Crystal & Symmetry & Case & Method & Remark & Result \\
\hline
rhombohedral CoRhH$_{6}$ & No. 148 & - & optPBE-vdW & doubtful & conduction-band effective mass 1.16 m0 \\
hexagonal Nb$_{3}$VS$_{8}$ & No. 187 & - & rVV10 & - & lowest q = 0 optical phonon frequency ν$_{opt}$ (minus sign if imaginary) 20.07 cm-1 \\
tetragonal Sc$_{2}$GeTe & No. 122 & - & r2SCAN+D3(BJ) & doubtful & conduction-band effective mass 1.47 m0 \\
orthorhombic HfIrAu & No. 63 & - & DFT-r2SCAN & doubtful & lattice parameter b 8.896 Å \\
tetragonal Sc$_{4}$BSb$_{2}$ & No. 139 & -1% isotropic strain within the (100) plane & SevenNet-0 (machine-learned potential) & - & E$_{strain}$ 2.225 meV atom⁻¹; average in-plane normal stress (+ tensile, − compressive) -1.664 GPa \\
tetragonal Nb$_{2}$Co$_{2}$GaP & No. 122 & - & DFT-HSE06 & - & mean atomic volume 14.4 Å³/atom \\
monoclinic FeRu$_{5}$Sn$_{6}$ & No. 12 & - & BEEF-vdW & - & mean density of states in a window of roughly ±0.4 eV centred on E$_{F}$ 0.838 states/eV per atom; spin polarization near the Fermi level -23.48 %; maximum site-projected spin moment 2.680 μB \\
GeSi4C & Imm2 & +2.4% uniaxial strain along [010] & DFT-PBEsol & - & mean density of states in a window of roughly ±0.2 eV centred on E$_{F}$ 0.047 states/eV per atom; E$_{strain}$ 5.668 meV atom⁻¹; uniaxial tensile stress (negative in compression) 4.499 GPa \\
cubic Mg$_{2}$Sc$_{6}$O & No. 225 & pressurized to 1.5 GPa & DFT-r2SCAN & - & mean atomic volume 20.5 Å³/atom \\
orthorhombic TiHf$_{2}$VO$_{8}$ & No. 21 & - & DFT-r2SCAN & doubtful & mean density of states in a window of roughly ±0.4 eV centred on E$_{F}$ 0.120 states/eV per atom \\
rhombohedral Nb$_{4}$PbC$_{2}$ & No. 166 & - & HSEsol & - & mean atomic volume 15.0 Å³/atom \\
cubic VNbFe$_{4}$ & No. 216 & - & DFT-PBEsol & doubtful & mean atomic volume 11.9 Å³/atom \\
Rb2Pb3Te5 & C2/m & - & vdW-DF-cx & - & calculated band gap 0.00 eV \\
Zn2Si2PSb2As & C2 & +4.5% biaxial strain in the (001) plane, other dimensions held & mBEEF & - & calculated band gap 0.52 eV \\
orthorhombic Mo$_{2}$Co$_{5}$Ir & No. 38 & - & DFT-PBEsol & - & total magnetic moment per atom 0.18 μ_B/atom \\
NbS2 & Pa-3 & - & DFT (LDA) & - & mean density of states in a window of roughly ±0.4 eV centred on E$_{F}$ 1.011 states/eV per atom \\